Simulation summary

PBEsol + non-self-consistent spin-orbit coupling on rescaled r2SCAN geometries predicts that a free-standing (10-10) slab, 0.8 nm thick, of trigonal Al3Pd2 (P-3m1) (7 atomic layers, Al-terminated on both sides, T = 300 K, transport along [1-210]) (remark: not checked against measurements) has a conductance per unit width in the ballistic limit (Fermi energy shifted by -0.2 eV) of 4.16 G₀/nm, a conductance per unit width in the ballistic limit (Fermi energy shifted by -0.1 eV) of 4.30 G₀/nm, a conductance per unit width in the ballistic limit (Fermi energy shifted by +0.1 eV) of 4.90 G₀/nm and a conductance per unit width in the ballistic limit (Fermi energy shifted by +0.2 eV) of 6.11 G₀/nm.
r2SCAN ΔSCF on r2SCAN+rVV10 geometries predicts that a surface Hf atom (bonded to 4 F and 4 O; 2.3 Å below the adsorbate-free surface's top heavy atom) beside intact adsorbed H2O2 on fluorinated monoclinic HfO2(-111) with a surface F density of 18.3 × 10¹⁴ cm⁻² (adsorbed at a surface density of 0.76 × 10¹⁴ per cm²) (remark: its lab check passed, but had no case like this; the surface is metastable, as it has a lower form; a bond of the surface opens; less sure for a transition metal in a compound) has an EB(Hf 4f7/2) − EB(substrate Hf 4f7/2) of 1.10 eV, a Hf 4f7/2 CLS in the initial-state approximation, relative to the substrate peak of 0.80 eV and a core-hole screening contribution to the Hf 4f7/2 BE shift relative to the substrate signal of 0.30 eV.
rev-vdW-DF2 gives CH3CC adsorbate on RuSi(110) in the CsCl structure, terminated by both Ru and Si, carrying 14.4 preadsorbed Si per nm² (in-plane cell area 0.97 nm²) (remark: this method missed its lab check on clean surfaces) a formation energy relative to CH4(g) and H2(g) of 3.57 eV and an E_ads − E_ads(clean surface), positive if weaker of 0.03 eV.
r2SCAN on r2SCAN+rVV10 geometries predicts that a surface Zr atom (bonded to 6 O, and to N of the adsorbate; 1.1 Å below the adsorbate-free surface's top heavy atom) beside intact adsorbed HNMe2 on bare, unpassivated (-111) surface of the monoclinic polymorph of ZrO2 (adsorbed at a surface density of 0.75 × 10¹⁴ per cm²) has a Q_Bader of Zr (ground state) of 2.64 e and an atoms-in-molecules (AIM) charge on Zr with the core vacancy present and its charge counted of 2.67 e.
a mean-field microkinetic model on rev-vdW-DF2 (worse than guessing on published processes) predicts that thermal ALD of CuAl on Al/Cu-terminated η2-CuAl(001) (axes b < c < a) from Cu(hfac)(cod), then AlI3, then H2 (doses: 10 Pa for 2 s then 100 Pa for 10 s then 100 Pa for 10 s, with 5 s purges, cod: 1,5-cyclooctadiene, hfac: hexafluoroacetylacetonate) (remark: this model missed its lab check; the precursor already loosens a ligand as it lands; the model has no sink for the precursor's carbon, so any that stays limits growth; saturation is unsure, as dense layers rebuild the surface; no growth of CuAl; that may be false, as this functional puts deposition too far uphill) has a net areal density of Al atoms added per cycle at 400 °C of 0.00 atoms/nm² and a net areal density of Cu atoms added per cycle at 400 °C of 0.00 atoms/nm².
hybrid DFT (HSE06) gives an F-decorated O vacancy near the SiO2/Si(001) interface in model 2 (d_int = 0.8 Å (in Si, from interface #1)) (remark: one site in one model) a net spin moment of the cell at charge -1 of 0.00 μB, a shortest interatomic distance from the F atom to a bonded neighbour, Si, charge state -1 of 1.639 Å and a partial charge of the fluorine atom from intrinsic atomic orbitals, charge state -1 of -0.57 e.
optB88-vdW on rev-vdW-DF2 geometries gives an ordered monolayer of the carboxylic acid C5H10O2 (R-COOH → RCOO* + H*, R = butyl, H* on a surface anion) on bare wurtzite ZnO(10-10) (3.98 molecules per nm², 2 per cell) (remark: not checked against measurements) a monolayer formation energy per molecule from the uncoated substrate and the vapor (negative values favorable) of -2.60 eV.
DFT (r2SCAN) gives a rhenium interstitial defect in cubic CHf (Fm-3m) a net Bader charge of rhenium of 0.49 e, a Re magnetic moment of 0 μB, a V_rel of 27.5 Å³, a minimum Re-C distance of 1.95 Å and a minimum Re-Hf distance of 2.25 Å.